DFT results

| Crystal | System | Functional | Remark | Result |
|---|---|---|---|---|
| CO2* dissociation to CO* + O* on the Ti5Si3(0001) surface exposing both Si and Ti | - | harmonic transition-state theory on RPBE//rev-vdW-DF2 | the program warned about an electronic state; the saddle is mainly another motion than the bond's breaking | log10 k_f(200 °C) in s⁻¹ 4.7; log10 k_f(300 °C) in s⁻¹ 6.1; log10 k_f(400 °C) in s⁻¹ 7.1; log10 of the reaction probability per incident gas molecule at 300 °C 0.0 |
| adsorbed SiH3CH3 splitting into adsorbed CH3 and SiH3 on Co/Si-terminated CoSi(100) predosed with 0.6 iPr-dad per nm² | 1.56 nm² cell, iPr-dad: 1,4-diisopropyl-1,4-diazabutadiene | harmonic transition-state theory on optB88-vdW//rev-vdW-DF2 | the same calculation in rev-vdW-DF2 missed its lab check on clean surfaces' barriers; an adsorbed state may be short-lived; it may split as it lands; the barrier may be too high, as the path starts above the reactants' lowest state | log10 k_f(200 °C) in s⁻¹ 0.2; log10 k_f(300 °C) in s⁻¹ 2.3; log10 k_f(400 °C) in s⁻¹ 3.7 |